At the r2SCAN level, Na2CdGeO4 in I-4, No. 82 shows a ΔH_f of -1.8 eV atom⁻¹.
According to RPA@r²SCAN, Ta3V3RhNi in R3, No. 146 has a ΔH_f of -0.2 eV atom⁻¹.
According to PBEsol, ZrPd4Zn5 in P4/mmm, No. 123 has a ΔH_f of -0.5 eV atom⁻¹.
According to r2SCAN, YScSb2 in Pmmn has a ΔH_f of -1.3 eV atom⁻¹.
At the LDA level, Mo3VSe7Te in Cm (remark: doubtful: it includes the strain energy of another functional's geometry) shows a ΔH_f of -0.6 eV atom⁻¹.
At the vdW-DF2 level, AuSbTe in C2/c (remark: doubtful: it includes the strain energy of another functional's geometry) shows a ΔH_f of 0.0 eV atom⁻¹.
According to LDA, SrNiS2O in Cmcm, No. 63 (remark: doubtful: it includes the strain energy of another functional's geometry) has a ΔH_f of -1.3 eV atom⁻¹.
According to r²SCAN+rVV10, Mg2Zn3S4Te in R3m, No. 160 (remark: doubtful: it includes the strain energy of another functional's geometry) has a ΔH_f of -1.1 eV atom⁻¹.
According to r2SCAN, Mg4Pt2Ag5Pd in Cm has a ΔH_f of -0.3 eV atom⁻¹.
According to PET-OMAD-S (machine-learned potential), CaSnN2 in R-3m, No. 166 has a ΔH_f of -0.6 eV atom⁻¹.
According to SOGGA, V3WCo4Ge4 in Pm, No. 6 (remark: doubtful: it includes the strain energy of another functional's geometry) has a ΔH_f of -0.3 eV atom⁻¹.
According to LDA, Al5P2Sb3 in Imm2, No. 44 (remark: doubtful: it includes the strain energy of another functional's geometry) has a ΔH_f of -0.3 eV atom⁻¹.
At the PBEsol level, CaSbO4 in P-1, No. 2 shows a ΔH_f of -1.9 eV atom⁻¹.
At the PBEsol level, Li2SiS3 in Cmc21 shows a ΔH_f of -1.1 eV atom⁻¹.
At the WC level, Y2NBi in P4/nmm, No. 129 (remark: doubtful: it includes the strain energy of another functional's geometry) shows a ΔH_f of -1.4 eV atom⁻¹.
According to r2SCAN, Ni6AuAg3Sn2 in P3m1, No. 156 has a ΔH_f of 0.1 eV atom⁻¹.